DFT results

At the r2SCAN+rVV10 level, a (010)-oriented surface of monoclinic AgSn2Sb3 (Cc) shows a workfunction of 4.57 eV.